Crystal; Space group; System; Functional; Remark; Result
beta-Si3N4; -; N self-interstitial (N_{i}), N↑ − N↓ equivalent to 1 μB at q = 0 and 0 μB at q = -1, higher-lying local minimum at q = 0; HSE06 + one-dimensional multiphonon theory; "from an extrapolated curve; near or past the s-wave limit, so it only shows fast capture; such values missed their lab check badly, and real capture can be far faster"; "direct multiphonon capture cross-section at 300 K (hole capture at charge -1) 5.5e-14 cm²; direct multiphonon capture cross-section at 150 K (hole capture at charge -1) 1e-13 cm²; direct multiphonon capture cross-section at 450 K (hole capture at charge -1) 4e-14 cm²; direct multiphonon capture coefficient at 300 K (hole capture at charge -1) 6.4e-07 cm³/s; activation energy of the capture cross-section near 300 K (hole capture at charge -1) -0.02 eV"
monoclinic HfO2; P2_1/c, monoclinic; In-on-Hf substitution next to the O vacancy (InHf–VO), O site in a shell of 3 Hf, mean radius 2.08 Å, charge states -1 and -2 with net moments of 0 μB and 1 μB respectively; HISS + one-dimensional multiphonon theory with HSE06 coupling; such values missed their lab check badly, and real capture can be far faster; direct multiphonon capture cross-section at 300 K (electron capture at charge -1) 5.3e-18 cm²